[rev-vdW-DF2] the reaction CH3CH2C(O)CHCHC* → CH3CHC(O)CHCHC* + H* on Rh(211) (remark: this method missed its lab check): activation energy (Ea) relative to the adsorbed reactant state = 0.45 eV
[optB88-vdW//rev-vdW-DF2] *SiH3I → *SiH2I + *H over Cu(111) (remark: the same calculation in rev-vdW-DF2 missed its lab check): activation energy (Ea) relative to the adsorbed reactant state = 0.03 eV, TS energy vs. gas-phase reactant = -0.49 eV
[rev-vdW-DF2] the reaction Ni(dmap)2* → Ni(CH3N(CH3)CHCH(CH3)O)(dmap)* + H* on Ni/Si-terminated NiSi(111) precovered with 2.6 Si per nm², 1.54 nm² cell, dmap: 1-dimethylamino-2-propoxide (remark: this method missed its lab check on clean surfaces' barriers): activation energy (Ea) relative to the adsorbed reactant state = 2.17 eV, TS energy vs. gas-phase reactant = 0.33 eV
[RPBE//rev-vdW-DF2] MoSi2(10-11) surface reaction SiBr2Cl* → SiBrCl* + Br* (hexagonal crystal structure, Si-terminated slab) (remark: the surface itself rearranges): activation energy (Ea) relative to the adsorbed reactant state = 0.11 eV
[optB88-vdW//rev-vdW-DF2] reaction SiN(C(CH3)(NCH3))(CH3)* → Me-amd* + Si* on Si-terminated IrSi(011) (axes b < a < c), Me-amd: N,N'-dimethylacetamidinate (remark: the same calculation in rev-vdW-DF2 missed its lab check): activation energy (Ea) relative to the adsorbed reactant state = 0.98 eV
[optB88-vdW//rev-vdW-DF2] the reaction CH3C(O)CHC(CH2)O* → CH2C(O)CHC(CH2)O* + H* on Ru(10-15) (remark: the same calculation in rev-vdW-DF2 missed its lab check): activation energy (Ea) relative to the adsorbed reactant state = 0.35 eV
[optB88-vdW//rev-vdW-DF2] the reaction Co(PF3)* → Co* + PF3* on Co/Si-terminated CoSi(100) (remark: the same calculation in rev-vdW-DF2 missed its lab check): activation energy (Ea) relative to the adsorbed reactant state = 0.42 eV
[optB88-vdW//rev-vdW-DF2] the reaction Al(C2H5)3I* → Al(C2H5)3* + I* on Al-terminated Al3Ta(110) (remark: the same calculation in rev-vdW-DF2 missed its lab check; only an estimate, as no saddle converged): activation energy (Ea) relative to the adsorbed reactant state = 0.29 eV
[RPBE//rev-vdW-DF2] the reaction Ni(tmeda)(C2H4)Cl* → Ni(tmeda)Cl* + C2H4* on Al/Ni-terminated NiAl(110), tmeda: tetramethylethylenediamine (remark: a bond is so stretched that an adsorbate may be little more than its pieces; only an estimate, as no saddle converged; the top lies below the separated reactants or products): activation energy (Ea) relative to the adsorbed reactant state = -0.06 eV
[r²SCAN+rVV10//rev-vdW-DF2] formation of Al(N(CH3)2)3* and I* from Al(N(CH3)2)3I* on the Al3Ti(110) slab terminated by Al atoms (remark: the same calculation in rev-vdW-DF2 missed its lab check): activation energy (Ea) relative to the adsorbed reactant state = 0.68 eV
[RPBE//rev-vdW-DF2] the reaction SiHN(CH3)2* → SiN(CH3)2* + H* on Si-terminated Mo5Si3(110): activation energy (Ea) relative to the adsorbed reactant state = 0.48 eV
[optB88-vdW//rev-vdW-DF2] scission of chemisorbed Mo(C6H6) into adsorbed Mo and adsorbed C6H6 on Si-terminated Mo3Si(110) (remark: the same calculation in rev-vdW-DF2 missed its lab check; a much lower path may exist; DFT didn't follow the whole path): activation energy (Ea) relative to the adsorbed reactant state = 2.45 eV
[r²SCAN+rVV10//rev-vdW-DF2] the reaction CO2* → CO* + O* on Mo(321) (remark: the same calculation in rev-vdW-DF2 missed its lab check): activation energy (Ea) relative to the adsorbed reactant state = 0.46 eV, TS energy vs. gas-phase reactant = -1.88 eV
[rev-vdW-DF2] CH2NH2(ads) → CH2NH(ads) + H(ads) on Si-terminated NbSi2(10-12) (remark: this method missed its lab check): activation energy (Ea) relative to the adsorbed reactant state = 1.23 eV
[rev-vdW-DF2] the reaction Al(CH3)3Cl* → Al(CH3)2Cl* + CH3* on Al-terminated θ-CuAl2(001) (remark: this method missed its lab check; the saddle has no imaginary mode on a rigid slab; an earlier saddle may be higher): activation energy (Ea) relative to the adsorbed reactant state = 0.28 eV
[rev-vdW-DF2] the reaction IrO(chd)* → Ir(chd)* + O* on Ir(111), chd: 1,3-cyclohexadiene (remark: this method missed its lab check): activation energy (Ea) relative to the adsorbed reactant state = 0.37 eV
[r²SCAN+rVV10//rev-vdW-DF2] hydrogen transfer from cyclo[C(CH2)CHCHCHCH]* to the Sc/Si-terminated ScSi(010) surface (forming cyclo[C(CH2)CCHCHCH]* + H*, axes c < a < b) (remark: the same calculation in rev-vdW-DF2 missed its lab check): activation energy (Ea) relative to the adsorbed reactant state = 1.67 eV, TS energy vs. gas-phase reactant = -1.68 eV
[r²SCAN+rVV10//rev-vdW-DF2] the reaction Al(CH2CHCH2)Cl* → Al(CH2CHCH2)* + Cl* on Al/Rh-terminated RhAl(110) (remark: the same calculation in rev-vdW-DF2 missed its lab check): activation energy (Ea) relative to the adsorbed reactant state = 0.58 eV
[r²SCAN+rVV10//rev-vdW-DF2] decomposition of SiHBr* into SiBr* and H* over Si/Ti-terminated TiSi2(131) in the C54 phase (lattice constants ordered a < b < c) (remark: the same calculation in rev-vdW-DF2 missed its lab check; further bonds break past the saddle; the top lies below the separated reactants or products): activation energy (Ea) relative to the adsorbed reactant state = 0.45 eV
[RPBE//rev-vdW-DF2] the reaction SiCl(CH3)2* → SiClCH3* + CH3* on W(110) (remark: further bonds break past the saddle): activation energy (Ea) relative to the adsorbed reactant state = 0.59 eV
[r²SCAN+rVV10//rev-vdW-DF2] reaction Co(CO)3(NO)* → Co(CO)3* + NO* on Si-terminated CoSi2(111) precovered with 3.6 CO per nm², A = 1.12 nm² (remark: the same calculation in rev-vdW-DF2 missed its lab check on clean surfaces' barriers; the path may rise further; only an estimate, as no saddle converged): activation energy (Ea) relative to the adsorbed reactant state = 0.94 eV, TS energy vs. gas-phase reactant = 0.43 eV
[r²SCAN+rVV10//rev-vdW-DF2] H loss from cyclo[C(CHCH3)CHCHCHCH]* to the surface, giving cyclo[C(CHCH2)CHCHCHCH]* + H*, on Ni(111) (remark: the same calculation in rev-vdW-DF2 missed its lab check): activation energy (Ea) relative to the adsorbed reactant state = 0.45 eV, TS energy vs. gas-phase reactant = -2.55 eV
[optB88-vdW//rev-vdW-DF2] CH3CH2CH3(ads) → CH3CH2CH2(ads) + H(ads) on Si-terminated NiSi2(111) (remark: the same calculation in rev-vdW-DF2 missed its lab check): activation energy (Ea) relative to the adsorbed reactant state = 1.67 eV, TS energy vs. gas-phase reactant = 1.30 eV
[RPBE//rev-vdW-DF2] formation of CH3C(CH2)(CH3)NH2* and H* from (CH3)3CNH2* on the Mo/N-terminated β-Mo2N(001) slab: activation energy (Ea) relative to the adsorbed reactant state = 0.89 eV, TS energy vs. gas-phase reactant = 0.43 eV
[r²SCAN+rVV10//rev-vdW-DF2] the reaction Ta((CH3)3CN)(N(CH3)2)(NH)* → Ta((CH3)3CN)(NH)* + N(CH3)2* on N-terminated ε-TaN(10-11) (remark: the same calculation in rev-vdW-DF2 missed its lab check; the saddle has no imaginary mode on a rigid slab; the barrier may be too low, as DFT didn't follow the whole path): activation energy (Ea) relative to the adsorbed reactant state = 1.21 eV
[optB88-vdW//rev-vdW-DF2] Cl transfer from adsorbed SiCl2OC(CH3)(CHC(CH3)(O)) to the Si-terminated (011) surface of MnP-type RhSi (lattice constants b < a < c) to form SiClOC(CH3)(CHC(CH3)(O))* and Cl* (remark: the same calculation in rev-vdW-DF2 missed its lab check): activation energy (Ea) relative to the adsorbed reactant state = 0.20 eV
[RPBE//rev-vdW-DF2] the reaction Al(N(CH3)2)2(acac)* → Al(N(CH3)2)2* + acac* on Al/Sc-terminated Al3Sc(111), acac: acetylacetonate (remark: DFT didn't follow the whole path; the reactant is unbound in this method, so this means little): activation energy (Ea) relative to the adsorbed reactant state = 0.66 eV
[optB88-vdW//rev-vdW-DF2] loss of one H atom from adsorbed C2H5 to the Al/Ir-terminated IrAl(110) surface, leaving CH3CH* and H* (remark: the same calculation in rev-vdW-DF2 missed its lab check): activation energy (Ea) relative to the adsorbed reactant state = 0.59 eV
[optB88-vdW//rev-vdW-DF2] the reaction AlH(N(CH3)2)2* → Al(N(CH3)2)2* + H* on Al/Co-terminated CoAl(110) (remark: the same calculation in rev-vdW-DF2 missed its lab check): activation energy (Ea) relative to the adsorbed reactant state = 0.11 eV, TS energy vs. gas-phase reactant = -3.16 eV
[rev-vdW-DF2] elementary step HF* → F* + H* on the Si-terminated (011) facet of PtSi (indexed in the cell with b < a < c) (remark: this method missed its lab check): activation energy (Ea) relative to the adsorbed reactant state = 0.27 eV, TS energy vs. gas-phase reactant = 0.04 eV
[r²SCAN+rVV10//rev-vdW-DF2] reaction cyclo[CH(Si)CHCHCHCH]* → (Cp)* + Si* on Si-terminated TiSi(210) (axes b < c < a) (remark: the same calculation in rev-vdW-DF2 missed its lab check; the saddle has no imaginary mode on a rigid slab; the saddle is mainly another motion than the bond's breaking): activation energy (Ea) relative to the adsorbed reactant state = 0.58 eV
[rev-vdW-DF2] RuF₃* → RuF₂* + F* step on ruthenium/silicon-terminated CsCl-type RuSi(110) (remark: this method missed its lab check): activation energy (Ea) relative to the adsorbed reactant state = 0.28 eV